First-principles data

HSE06 gives a pair made of a carbon self-interstitial and substitutional aluminum in cubic diamond (C) (charge 0, spin 1/2, about C1 symmetry, nucleus: C with 4 C at 1.48 to 1.60 Å, 2.16 Å from the atom with the most spin) a principal ¹³C hyperfine value (smallest in size) of 50.0 MHz, a principal ¹³C hyperfine value (middle in size) of 51.8 MHz, a principal ¹³C hyperfine value (largest in size) of 68.2 MHz and a core-polarization part of the isotropic ¹³C hyperfine coupling of -4.19 MHz.
HSE06 gives a pair made of phosphorus replacing carbon and boron replacing carbon in 4H-SiC (4H polytype, charge +1, spin 1/2, on the quasi-cubic site of C and the quasi-cubic site of C, about C1 symmetry, nucleus: C with 4 Si at 1.88 to 1.90 Å, 3.07 Å from the atom with the most spin) a principal ¹³C hyperfine value (smallest in size) of 10.4 MHz, a principal ¹³C hyperfine value (middle in size) of 10.5 MHz, a principal ¹³C hyperfine value (largest in size) of 34.7 MHz and a core-polarization part of the isotropic ¹³C hyperfine coupling of -8.73 MHz.